Calculated properties

elpasolite Cs2LiLaCl6 (shear strain of +0.75% between the [001] and [110] directions) was studied in GGA-PBEsol, where its lowest optical phonon at the zone centre (negative if imaginary) equals 12.67 cm⁻¹, its mean electronic relative permittivity equals 3.025 and its long-wavelength refractive index (mean over directions) equals 1.739.
ScInGa2O6 [R3] was studied in GGA-PBEsol, where its lowest optical phonon at the zone centre (negative if imaginary) equals 149.5 cm⁻¹, its mean electronic relative permittivity equals 4.676, its long-wavelength refractive index (mean over directions) equals 2.163 and its birefringence (extraordinary less ordinary index) equals -0.060.
Rb2PdC2 [P-3m1] (+1.5% (0001) biaxial strain, out-of-plane dimension fixed) was studied in GGA-PBE, where its lowest optical phonon at the zone centre (negative if imaginary) equals 35.92 cm⁻¹, its mean electronic relative permittivity equals 5.048 and its long-wavelength refractive index (mean over directions) equals 2.247.
Within GGA-PBEsol, Sr2VReO6 [Fm-3m] is found to have a lowest optical phonon at the zone centre (negative if imaginary) of 86.29 cm⁻¹.
Within GGA-PBEsol, hexagonal CdSe (uniaxially strained by -1% along [0001]) is found to have a lowest optical phonon at the zone centre (negative if imaginary) of 32.33 cm⁻¹.
TiO2 [P3_221] was studied in GGA-PBE (remark: doubtful), where its lowest optical phonon at the zone centre (negative if imaginary) equals 17.83 cm⁻¹.
Within PET-OMAD-S (machine-learned potential), VNbMo2 [P2/m] is found to have a lowest optical phonon at the zone centre (negative if imaginary) of 174.8 cm⁻¹.
Ca2ZrTiO6 [Pmm2] was studied in rigid-ion Morse (force field) (remark: doubtful: it relaxed to a cell whose proportions differ from the given one's by over 8%), where its lowest optical phonon at the zone centre (negative if imaginary) equals 24.25 cm⁻¹.
Mn3B [Cmcm] was studied in GGA-PBE (remark: doubtful), where its lowest optical phonon at the zone centre (negative if imaginary) equals 168.1 cm⁻¹.
ordered Ge0.5Sn0.5O2 [P2_1/c] ((001) in-plane biaxial strain of +0.8%) was studied in GGA-PBE, where its lowest optical phonon at the zone centre (negative if imaginary) equals 127.2 cm⁻¹.
CaF2-type CoSi2 ((110) in-plane biaxial strain of -1.6%) was studied in GFN1-xTB (tight binding), where its lowest optical phonon at the zone centre (negative if imaginary) equals 304.2 cm⁻¹.
AuSbTe2 [R-3m] was studied in MACE-MPA-0 (machine-learned potential), where its lowest optical phonon at the zone centre (negative if imaginary) equals 51.14 cm⁻¹.